Calculated properties

Bi$_{3}$La$_{4}$Mg$_{4}$O$_{2}$Sb (Amm2, orthorhombic) was studied in DFT (r2SCAN), where its mean distance from Bi to its 9 nearest neighbours equals 3.214 Å.